First-principles data

r²SCAN+D3(BJ)-ATM gives Cl_{I} in NaH4O2I (space group P-1) (1 out of 6) a substitution energy of -0.65 eV.
LDA predicts that Rb4IrO4 (space group I4/m) (remark: not the ground state) has a theoretical gap between filled and empty levels of 0.119 eV.
r2SCAN predicts that Al3In2NAs3Sb (space group Cm) has a density of 4.905 g/cm³, a mean distance to the nearest neighbour of 2.314 Å, a lattice constant a of 21.21 Å, a lattice constant b of 3.938 Å, a lattice constant c of 5.610 Å and a β of the conventional cell of 104.2 °.
HSE06 gives LuScMn4C4 (space group F222) a volume of 10.7 Å³/atom.